| Compound | Space group | Method | Calculated energy gap [eV] |
|---|---|---|---|
| triclinic C19H11N3 | P-1 | HSE06 | 2.47 |